With r²SCAN+rVV10, we obtain for CaMgO2 (Pmmn) a bulk modulus B$_0$ of 138 GPa.
Calculations on In8Se (I4/mmm) with r²SCAN+rVV10 yield a V/N of 25.8 Å^3/atom.
With BEEF-vdW, on RPBE's structures, we obtain for the (010) surface of PdGeTe (Pca21) a ΔE$_{ads}$ of H* (DFT, BEEF-vdW) of 0.40 eV, a ΔE$_{ads}$ of S* (DFT, BEEF-vdW) of 0.08 eV and a ΔE_H* − ΔE_S* from BEEF-vdW of 0.32 eV.
Calculations on dicalcium silicate (Fd$\bar{3}$m) with HSE06 yield an electron complexity factor (HSE06) of 1, a smallest principal electron effective mass (HSE06) of 0.62 m_e, a m$_e$* (HSE06, heaviest direction) of 0.62 m_e, a HSE06 minimum direct CB1–CB2 splitting near the CBM of 2.78 eV, an assured N$_v$*K* for electrons (HSE06) of 1 and an assured HSE06 electron DOS effective mass of 0.61 m_e.
Calculations on Ta2W (I4/mmm) with r2SCAN yield a shear elastic modulus of 62 GPa and a Young's modulus E of 172 GPa.
Calculations on hexagonal yttrium oxysulfide (01$\bar{1}$1) with r²SCAN+rVV10 yield a depth of the conduction band minimum below the vacuum level in semilocal DFT of 2.25 eV and a VBM depth below vacuum (semi-local functional) of 5.68 eV.
With r2SCAN, we obtain for Y$_3$SbO$_7$ (Cmcm) a bulk modulus B$_0$ of 170 GPa.
With the study of doping limits (r²SCAN, against HSE06's band edges), we obtain for Cd$_2$ZnSe$_2$S (Imm2) an E$_F$ − E$_V$ at the p-type doping limit of -0.33 eV and an n-type doping limit (E$_{CBM}$ − E$_F$) of -0.69 eV.
Calculations on bromine in an interstitial position (Br$_\text{i}$) in CuHg$_2$AlSe$_4$ (I$\bar{4}$) with the study of a defect (r²SCAN, against HSE06's band edges) yield a defect formation enthalpy at mid-gap E$_F$ under the growth conditions most favourable to the defect of 2.11 eV and an interstitial formation energy at mid-gap (elemental reference) of 1.03 eV.
With r²SCAN+U, we obtain for NiGe(BO$_3$)$_2$ (R$\bar{3}$) (remark: without LO-TO splitting) a top zone-centre optical mode of 1253 cm⁻¹.
With r2SCAN, we obtain for ZrPd$_2$Cu (I4/mmm) a theoretical band gap of 0.00 eV.
Calculations on Ir$_3$Al (Imm2) with r2SCAN yield a crystal density of 17.88 g/cm^3, a signed distance to the hull of all other phases (positive above) of 95 meV atom⁻¹, a cohesive energy E$_c$ of 6.66 eV/atom and a DOS at the Fermi level of 0.67 per eV per atom.
With r²SCAN+rVV10, we obtain for Sc$_2$SiSe (R$\bar{3}$m) a ΔE$_f$ of -1.34 eV/atom.
Calculations on BiSbTeSe$_2$ (R3m) with rev-vdW-DF2 yield a crystal density of 6.85 g/cm^3 and a signed distance to the hull of all other phases (positive above) of -3 meV atom⁻¹.
Calculations on Pb$_7$SiO$_{16}$ (Immm) with r2SCAN yield a crystal density of 9.07 g/cm^3, a signed distance to the hull of all other phases (positive above) of 93 meV atom⁻¹, a cohesive energy E$_c$ of 4.04 eV/atom and a DOS at the Fermi level of 0.05 per eV per atom.
Calculations on Zr$_3$Al$_3$N (211) (Fd$\bar{3}$m) with r2SCAN yield a surface formation energy of 1.82 J m-2.